DSH predicts that the neutral O vacancy (site 8 of 8) in triclinic O₈Se₂SrU (space group P-1) (supercell size: 24 atoms) (remark: doubtful) has a calculated max. energy gap near EF of 3.608 eV.
DFT-r2SCAN gives a Nb substitutional on vanadium in triclinic Ag₂AsO₆V (space group P-1) (1 in every 4 substituted) a unit cell dimension a of 6.379 Å, a unit-cell parameter b of 6.495 Å, a unit-cell edge length c of 7.192 Å, a mean dopant-site bond length (CN = 4) of 1.921 Å and a relative change in mean atomic volume of 2.423 %.
HSE06+D3 predicts that NiPSe3 (space group R-3) (remark: not the ground state) has a calculated band-gap energy of 1.7 eV. In the lab, NiPSe3 (C2/m) shows an optical gap of 1.2 eV.
vdW-DF-C09 gives a monoclinic Ba₆F₂NO₃(010) slab (space group C2/m) (5.9-Å-thick slab) (remark: doubtful) a workfunction of 0.0 eV.
DFT-PBEsol predicts that a film, in (110) orientation, of Cu₂RuY₈ (thickness t ≈ 10 Å (ordered-cell indices), Gd substitution at the outermost Y sites) has a mean nearest-neighbour distance of 2.736 Å, an out-of-plane distance between the outermost atoms of 9.008 Å and a distance from a substituted site to the nearest host atom in the film of 2.587 Å.
optB88-vdW predicts that the neutral In vacancy in tetragonal InMgRh₂ (space group P4/mmm) (32 atoms per supercell, pure elements as reference) (remark: doubtful: it includes the strain energy of another functional's geometry) has a formation enthalpy of 3.3 eV.
DFT-r2SCAN predicts that an O substitutional on P in tetragonal Al₅P₂Sb₃ (space group I-4m2) (1 in every 10 substituted) has a total spin magnetic moment of the cell of 1 μ_B.
DFT-PBEsol predicts that rhombohedral Pt₂Sn₃ (space group R-3c) has a calculated band-gap energy of 0.0 eV.
DFT-HSE06 gives a rhombohedral C₂TiV₂(11-20) slab (space group R-3m) (8.8-Å-thick slab) a DOS within ~0.2 eV of EF of 0.372 states/eV per atom.
DFT-HSE06 gives a Cu substitutional on Zn in monoclinic Mg₂S₃Zn (space group Cc) (1 in every 6 substituted) a calculated max. energy gap near EF of 2.378 eV, a calculated energy gap between occupied and unoccupied states of 1.471 eV, a total spin magnetic moment of the cell of 1 μ_B and a largest local spin magnetic moment μ_spin of 0.591 μ_B.
DFT-PBEsol predicts that wurtzstannite CZGS has a median optical transition energy E_med of 4.380 eV.
MS0 predicts that a monoclinic Ge₅Sn(010) slab (space group P2₁/m) (8.2 Å slab, dangling bonds saturated with H) has a VBM depth below vacuum of 4.6 eV.
DFT-PBEsol predicts that trigonal AlAs₂In₂N (space group P3m1) has a volume of 22 A^3/atom.
DFT-r2SCAN gives As substituting for O (next to 2 Ca and 4 Sr) in Sr3CaO4 (space group Pm-3m) (1 in 16) a total spin magnetic moment of the cell of 1 μ_B and a largest local spin magnetic moment μ_spin of 0.546 μ_B.
r2SCAN+D3(BJ) predicts that an I substitutional on Te in tetragonal SiTeV (space group P4/nmm) (1 in every 8 substituted) has a DOS within ~0.4 eV of EF of 0.571 states/eV per atom.
rev-vdW-DF2 predicts that a hexagonal GeLa₂Rh₃(10-10) slab (space group P6₃/mmc) (14.6-Å-thick slab) has a DOS within ~0.2 eV of EF of 0.664 states/eV per atom.
DFT-HSE06 gives a Sc substitutional on Ta in θ-tantalum mononitride (space group P-6m2) (1 in every 18 substituted) a DOS within ~0.4 eV of EF of 0.211 states/eV per atom.
HSE12 predicts that a hexagonal CuRh₃(11-20) slab (space group P-6m2) (8.0-Å-thick slab) has a calculated band-gap energy of 0.0 eV.
DFT-r2SCAN predicts that the (110) surface of Ir2Co2NiAl5 (space group P2/m) (7.9 Å film) has a mean nearest-neighbour distance of 2.422 Å, a film thickness (nucleus to nucleus) of 7.142 Å and a shortest interatomic distance of 2.314 Å.
DFT-HSE06 predicts that a Zn substitutional on Mg in tetragonal BiMg₂Pd (space group P4/mmm) (1 in every 16 substituted) has a substitution energy of 0.5 eV.
DFT-r2SCAN gives the neutral Si vacancy (site 2 of 4) in monoclinic CSi₄ (space group C2/m) (supercell size: 30 atoms) a DOS within ~0.4 eV of EF of 0.246 states/eV per atom.
DFT (LDA) predicts that hexagonal Ba₃FeN₃ (space group P6₃/m) has a DOS within ~0.4 eV of EF of 0.420 states/eV per atom and a largest local spin magnetic moment μ_spin of 1.360 μ_B.
PET-OMAD-S (machine-learned potential) predicts that a neutral Ge antisite on the Ti site in rhombohedral CGeTi₂ (space group R-3m) (28 atoms per supercell, pure elements as reference) has a formation enthalpy of 3.7 eV.
vdW-DF-C09 gives tetragonal Co₄Ni (space group I4/m) a DOS within ~0.2 eV of EF of 1.059 states/eV per atom, a spin polarisation near the Fermi level of -68.39 % and a largest local spin magnetic moment μ_spin of 1.572 μ_B.
DFT-PBEsol predicts that a neutral Al-on-Ge antisite in Co2Al2Ge (space group P-3m1) (30-atom cell) has an average outward breathing displacement of the defect's nearest neighbours of 0.029 Å and a greatest distance moved by any host atom of 0.043 Å.
DFT-PBEsol gives the neutral Pd vacancy (site 2 of 4) in tetragonal Hf₂MgPd₉ (space group P4/mmm) (supercell size: 24 atoms) a DOS within ~0.4 eV of EF of 0.496 states/eV per atom.
DFT-PBEsol predicts that a cubic InPd₃(311) slab (space group Pm-3m) (4.8-Å-thick slab) has a surface formation energy of 1.7 J m-2.
AM05 gives La2FeAlO6 (space group C2/m) a largest local spin magnetic moment μ_spin of 3.890 μ_B.
optPBE-vdW gives tetragonal Al₃Ga₄Sr₂Zn (space group P-4m2) a DOS within ~0.4 eV of EF of 0.264 states/eV per atom.
DFT-HSE06 gives tetragonal Cu₂TiW₅ (space group P-4m2) a volume of 15 A^3/atom.
HISS gives orthorhombic MoRu₃ (space group Cmcm) a DOS within ~0.4 eV of EF of 0.780 states/eV per atom.
r2SCAN+rVV10 gives a neutral Ti-on-In antisite in Y3In3TiS8 (space group R-3m) (30-atom cell, from the pure elements) a formation enthalpy of -0.2 eV.